Simulation summary

an O vacancy with added N near the interface of amorphous HfO2 on monolayer MoS2, 1.1 Å into the amorphous HfO2 from interface 1
functional: HSE06+D3(BJ)
remark: one site in one model; the defect moves or rebonds away from this site; this method missed its lab check
(+3/+1) charge transition level above the VBM of monolayer MoS₂: 0.62 eV